ZrO$_{5}$ [Cmcm] by MVS -> calculated energy band gap 0.00 eV
MoSr$_{3}$O$_{6}$ [P2$_{1}$/c], +2% biaxial strain parallel to (100) by HSE06 -> calculated energy band gap 3.63 eV